Computed values

According to r2SCAN meta-GGA, the point defect Ni(Si) in NbSi2 in P6_222 (remark: not checked against measurements) has a Ni impurity formation energy, referenced to bulk Ni and bulk Si of 1.00 eV. According to PBEsol on r²SCAN geometries, an extra Ir atom in borosilicate glass with four B to 15 Si (charge 0, mean over cells' lowest sites) (remark: not checked against measurements; the glass is a bond-switching model) has an incorporation energy with respect to bulk Ir of 5.29 eV and a solution energy with a gas-phase Ir atom as reference of -3.08 eV.